Simulation summary

Formula	Symmetry	System	Method	Remark	Result	experiment
GeSe	Pmma	-	r²SCAN+D3(BJ)	-	crystallographic density Dx 4.372 g cm⁻³; ⟨dNN⟩ 2.373 Å; cell parameter a 4.168 Å; length of lattice vector b 3.588 Å; c 7.701 Å; average distance from the Se site to its 2 nearest neighbors 2.373 Å	GeSe (orthorhombic, Pnma): density 5.6 g/cm³ (298 K)
Pt2Zr	Immm	-	r2SCAN meta-GGA	-	crystallographic density Dx 15.25 g cm⁻³; ⟨dNN⟩ 2.802 Å; cell parameter a 3.475 Å; length of lattice vector b 3.477 Å; c 8.678 Å; average distance from the Zr site to its 12 nearest neighbors 2.954 Å	-
MoS3	Pbcn	-	DFT (PBEsol)	-	crystallographic density Dx 3.391 g cm⁻³; ⟨dNN⟩ 2.157 Å; cell parameter a 8.143 Å; length of lattice vector b 11.34 Å; c 8.148 Å; average distance from the S site to its first coordination shell 2.215 Å	-
Ag2HgGeO4	C2	-	r2SCAN meta-GGA	-	crystallographic density Dx 7.761 g cm⁻³; ⟨dNN⟩ 1.951 Å	-
Al2CoRh	Fm-3m	-	r2SCAN meta-GGA	-	crystallographic density Dx 7.281 g cm⁻³; ⟨dNN⟩ 2.519 Å; cell parameter a 5.817 Å; average distance from the Co site to its 8 nearest neighbors 2.519 Å	-
BiInSb2S3Te3	Cm	Cm order with 100% unlike pairs	r²SCAN+D3(BJ)	-	crystallographic density Dx 5.958 g cm⁻³; ⟨dNN⟩ 2.721 Å; cell parameter a 14.11 Å; length of lattice vector b 8.301 Å; c 10.92 Å; β (conventional cell) 114.2 deg	-
Ti6GeSb	Pm-3	-	r2SCAN meta-GGA	-	crystallographic density Dx 5.964 g cm⁻³; ⟨dNN⟩ 2.594 Å; cell parameter a 5.118 Å; average distance from the Ti site to its 14 nearest neighbors 2.974 Å	-
BiSF	P63mc	-	r²SCAN+D3(BJ)	-	crystallographic density Dx 6.758 g cm⁻³; ⟨dNN⟩ 2.554 Å; cell parameter a 4.039 Å; c 9.047 Å; shortest Bi nearest-neighbor distance 2.458 Å	-
TaCsCl3	P6_3/mmc	-	r2SCAN meta-GGA	doubtful: the cells may be in different spin or electronic states, so their differences needn't come from the stated change	crystallographic density Dx 5.040 g cm⁻³; ⟨dNN⟩ 2.762 Å; cell parameter a 7.785 Å; c 5.274 Å	-
Co2VTa	P2_1/m	-	r2SCAN meta-GGA	-	crystallographic density Dx 11.21 g cm⁻³; ⟨dNN⟩ 2.416 Å; cell parameter a 4.839 Å; length of lattice vector b 3.848 Å; c 5.847 Å; β (conventional cell) 107.9 deg	-
Hf2TaNbS8	P3m1	-	r²SCAN+rVV10	-	crystallographic density Dx 5.877 g cm⁻³; ⟨dNN⟩ 2.506 Å; cell parameter a 3.505 Å; c 23.57 Å; average distance from the Nb site to its 6 nearest neighbors 2.502 Å	-
AlIn3P2Sb2	Pm	-	r2SCAN meta-GGA	-	crystallographic density Dx 4.879 g cm⁻³; ⟨dNN⟩ 2.544 Å; cell parameter a 7.492 Å; length of lattice vector b 8.656 Å; c 7.527 Å; β (conventional cell) 109.3 deg	-